r2SCAN gives ZnO-Ga$_{2}$O$_{3}$-SnO$_{2}$-Al$_{2}$O$_{3}$ glass (molar ratio 82.6:4.9:8.7:3.8) (remark: a learned potential made the glass) a low-frequency dielectric constant of 12.586. r2SCAN gives ZnO-SiO$_{2}$ glass (molar ratio 71:29) (remark: a learned potential made the glass) a low-frequency dielectric constant of 9.417.